Simulation summary

| compound | case | theory | remark | number of contacts per unit area between film Zr and electrode Si atoms [per nm²] | minimum distance between Zr in the film and Si in the electrode [Å] | average Zr–Si contact length (Zr in the film, Si in the electrode) [Å] |
|---|---|---|---|---|---|---|
| MFM capacitor at 0 V (ferroelectric: Pca21 Hf$_{0.5}$Zr$_{0.5}$O$_{2}$ (001), both electrodes: Si-terminated CoSi$_{2}$ (001)) | 10 cation planes thick, ordered alloy, fluorite-type CoSi2 strained to fit the film, abrupt single-domain model, polarization counted from cubic fluorite, at the interface that the polarization points toward | r2SCAN+rVV10 | not checked against measurements; the electrode is strained by up to 5.1% | 15.1 | 2.82 | 2.93 |